bare Mo(110) surface relative to amorphous SiO2 with 4.1 OH nm⁻², initial uptake of tricarbonyl(cycloheptatriene)molybdenum after the inhibitor butylphosphonic acid (100 Pa; a layer with a one-molecule gap in each cell wherever it stays), gas-phase precursor at a pressure of 10 Pa; transition-state theory on r2SCAN+rVV10 (no better than guessing on published processes) (remark: this method missed its lab check on sticking probabilities; first steps on ideal surfaces, not a film's selectivity; one patch of a glass that a learned potential made; the slab has a lower form; this approach missed its lab check on selectivity; uptake on Mo(110) may be too low; uptake on SiO2 may be too high); log10 of the uptake selectivity for Mo(110) over SiO2 (ratio of rates) at 150 °C -46.2; log10 of the uptake selectivity for Mo(110) over SiO2 (ratio of rates) at 250 °C -38.0; log10 of the uptake selectivity for Mo(110) over SiO2 (ratio of rates) at 350 °C -32.5
non-resonant production of the Au⁺/S⁻ ion pair by electron impact on gaseous AuS; B2GP-PLYP-D3(BJ)//ωB97X-D3(BJ) (remark: not checked against measurements; includes a large, rough spin-orbit shift); E_th (thermochemical, 0 K) 9.88 eV
Si(110)–SiO2 interface model 2, O atom (bonded to 2 Si at 1.61 to 1.62 Å with an angle of 120°; 3.3 Å from the defect's centre; 0.5 Å into the amorphous SiO2 from the interface) at a Si dangling bond (backed by three Si, a centre of the Pb family) (charge -1; 1.8 Å into the Si from the interface) in a stack; HSE06 ΔSCF (remark: atoms' shifts narrowly missed their lab check; one small model of the interface); core-level shift (CLS) of O 1s from its mean binding energy inside the pristine (defect-free) amorphous SiO2 -1.65 eV
beta-Si3N4 (P63/m), interstitial Li, charge +1, no free-carrier scattering, 1e20 defects/cm³, 300 K, relaxation-time approximation; r2SCAN + T-matrix and Boltzmann transport (remark: this method missed its lab check on dopants that give free carriers; the defect's scattering is probably a little low; this method makes the pure crystal's conductivity far too high; rough, as an atom is too loosely held to be harmonic); frequency below which phonons carry 50% of the heat 4.8 THz; phonon mean free path at 50% cumulative thermal conductivity 250 nm
gaseous GeH2, name: germylene; r2SCAN-D4//ωB97X-D3(BJ) (remark: not checked against measurements); adiabatic IP (cation fragments into a weakly bound complex) 8.90 eV; EA_v 1.26 eV; adiabatic electron affinity (EA_a) 1.30 eV; vertical photodetachment energy of the anion 1.28 eV
Cu3Au-type NaPb3, r2SCAN lattice parameters and atomic positions; r2SCAN + Boltzmann transport with a constant mean free path (remark: this method missed its lab check); ordinary R_H at 295 K (low-field limit, negative if electron-like) -0.975 ×10⁻¹⁰ m³/C
H interstitial solute at the Sigma 5 (310) symmetric tilt grain boundary with tilt axis [001] in CsCl-type IrAl, areal solute density 1/0.85 nm⁻²; RPBE (remark: not checked against measurements); effect of solute on work of separation, per solute atom, Rice-Wang (positive = cohesion-enhancing, negative = embrittling), ground-state solute site on either fracture surface -0.83 eV
aqueous Si(GeH3)2(OH)-GeH3 + OH⁻ reaction (Si–Ge cleavage, SiGe cluster model), 3 additional explicit water molecules, 1 M etchant, associative mechanism; LC-ωPBE-D3(BJ)/SMD//B3LYP-D4 (remark: this method missed its lab check; ωB97M-V's barriers for Ge and SiGe are far above those from measured etch rates); free energy of activation ΔG_act (25 °C, max. rise from reactants or any prior minimum) 64.4 kJ mol⁻¹; lg(k/s⁻¹) per bond from Eyring theory at 25 °C and c(etchant) = 1 mol/L 1.5